When the reaction Ni(tmeda)Cl2* → Ni(CH3N(CH2)CH2CH2N(CH3)CH3)Cl2* + H* on Ni/Si-terminated NiSi(111) precovered with 3.9 I per nm² (1.54 nm² cell, tmeda: tetramethylethylenediamine) is calculated with r²SCAN+rVV10//rev-vdW-DF2 (remark: the same calculation in rev-vdW-DF2 missed its lab check on clean surfaces' barriers; the barrier may be too high, as the path starts above the reactants' lowest state; the barrier may be too low, as DFT didn't follow the whole path; any barrier to entering the layer is left out; may be bound too weakly, as this method favours another spin), the transition-state level on the energy profile, with the gas-phase reactant as zero is 0.70 eV. We ran r2SCAN on Na on Hf's site in HfO2 [Pca21] and found that its number of unpaired electrons (q = +1) is 0.0. When the reaction 1/2 [RuCl2(CO)3]2(g) + 2/3 AlH3(N(CH3)3)(g) → Ru(s) + 2/3 AlCl3(g) + 2/3 N(CH3)3(g) + 3 CO(g) + H2(g) is calculated with rev-vdW-DF2 (remark: this method missed its lab check, putting depositions too far uphill), the electronic energy change of the reaction, ΔE is 1.18 eV, the ΔrG at 200 °C, pi = 1 bar for every gas is -1.90 eV, the ΔrG at 300 °C, pi = 1 bar for every gas is -2.48 eV and the ΔrG at 400 °C, pi = 1 bar for every gas is -3.06 eV. We ran HSE06 on r²SCAN geometries on a Zn atom (neighbours O at 1.89, 1.93, 1.99 and 2.07 Å; nearest metal Zn at 2.82 Å; 2.58 Å from the defect) at interstitial H (charge +1; as a hydroxyl; nearest metals Zn at 2.3 Å, Zn at 2.3 Å, Zn at 2.6 Å, Zn at 2.9 Å and In at 3.0 Å) in a-InZnO (In:Zn = 1:1) (remark: such values missed their lab check; a learned potential made the glass) and found that its ⁶⁷Zn quadrupole coupling C_Q (eQV_zz/h) is 23.4 MHz and its EFG asymmetry parameter η is 0.89. When SiH2(NHtBu)2 adsorbed on bare rutile TiO2(110) (coverage 0.65 per nm², intact) is calculated with HSE06-D3//r²SCAN+rVV10 (remark: not checked against measurements; depends on the slab's thickness; at best metastable, as a reacted form is lower in r2SCAN+rVV10), the adsorption energy (negative if bound) is -2.31 eV. We ran r2SCAN on a Ga atom (bonded to 4 O; 2.99 Å from the defect) at interstitial H (charge -1; as H on metal; nearest metals Ga at 1.6 Å, Ga at 1.8 Å, Ga at 2.8 Å, Ga at 2.9 Å and Ga at 3.0 Å) in amorphous Ga2O3 (remark: such values missed their lab check; a learned potential made the glass; usually not the lowest form at this charge) and found that its C_Q(⁷¹Ga) is 21.9 MHz and its EFG asymmetry parameter η is 0.67. We ran RPBE//rev-vdW-DF2 on scission of surface-bound CH3NCH into surface-bound CH3N and CH on the Si/Ti termination of Ti5Si3(0001) (remark: the program warned about an electronic state) and found that its activation energy (Ea) relative to the adsorbed reactant state is 1.10 eV. We ran RPBE//rev-vdW-DF2 on the AlH3(N(CH3)3) adsorbate on the Al,Sc-terminated Al3Sc(111) slab bearing 3.4 preadsorbed N(CH3)2 per nm² (1.16 nm² cell) (remark: the same calculation in rev-vdW-DF2 missed its lab check on clean surfaces; the layer rearranges into a higher form than its reference, and a lower one may exist; an adsorbed state may be short-lived; it may split as it lands) and found that its weakening of adsorption relative to the clean surface (positive if weaker) is 1.75 eV. We ran r2SCAN on an O atom (bonded to 2 Ga and 1 Zn; 3.93 Å from the defect) at an O vacancy (charge 0; the missing O was bonded to 1 Ga and 3 Zn; nearest metals Zn at 1.6 Å, Zn at 1.6 Å, Zn at 1.9 Å, Ga at 2.2 Å and Ga at 3.2 Å) in a-GaZnO (Ga:Zn = 1:1) (remark: not checked against measurements; a learned potential made the glass; with the core hole its sign may differ) and found that its initial-state O 1s core-level shift (CLS) from the mean O binding energy in the defect-free film is -0.18 eV and its ΔEB(O 1s, initial state) with respect to the same site in the defect-free cell is 0.11 eV. We ran PBEsol + Kubo-Greenwood on a-Ta72Al18C10 (melt-quenched, atoms at rest) (remark: the same calculation in r2SCAN missed its lab check on glasses; a learned potential made the glass) and found that its ρ_res is 156 μΩ-cm. When an N atom (bonded to 1 H at 1.03 Å and 3 Si at 1.88 to 1.90 Å; bonded to the added H; 0.8 Å into the 4H-SiC from the interface) at interstitial H (charge +1; at the interface) in a stack of nitrided SiO2 on 4H-SiC(11-20) is calculated with r²SCAN ΔSCF on HSE06 geometries (remark: atoms' shifts narrowly missed their lab check; one small model of the interface), the ΔBE (N 1s, same atom, with defect minus without) is 2.86 eV. When the reaction AlCpCl* → AlCl* + (Cp)* on Al-terminated D023-ZrAl3(110) is calculated with RPBE//rev-vdW-DF2 (remark: this method puts whole depositions too far uphill), the ΔE of reaction with adsorbates at infinite separation is 0.10 eV.